AgLi3C2O6 (space group P1, #1) | HSE06@PBE | calculated E_gap: 4.2 eV
zinc-blende SiGe(110) surface, hydrogen-terminated film, 9.8 Å thick | HSEsol | calculated E_gap: 1.7 eV; vs measured: Si0.5Ge0.5 (alloy, amorphous): optical gap = 1.43 eV (film, hydrogenated a-Si,Ge:H, about 50 at.% Ge, magnetron sputtered, Tauc plot)
SnCs2Br3Cl3 (space group Fmm2, #42) | rSCAN | calculated E_gap: 2.2 eV
SnSi3(11-20) surface (space group R3m, #160), hydrogen-terminated film, 6.1 Å thick | LDA | calculated E_gap: 1.4 eV